Computed values

Calculations on a neutral nitrogen vacancy (V_N) in ScCoBN (P4/nmm, #129) (32-atom supercell, referenced to the pure elements) with LDA (remark: doubtful: it includes the strain energy of another functional's geometry) yield an E_form of 3.89 eV.